DFT results

Calculations on interstitial N in the Mo(111) subsurface (least strongly bound atom of the N adlayer (9.7 nm⁻², 5 per cell), lowest-energy site at a depth of 2.15 to 4.3 Å, other adatoms remaining on the surface) with BEEF-vdW on rescaled rev-vdW-DF2 geometries (remark: the same calculation in rev-vdW-DF2 missed its lab check on pure metals; the layer reconstructs the surface, and other reconstructions may be lower) yield an energy relative to N on the surface of 1.25 eV.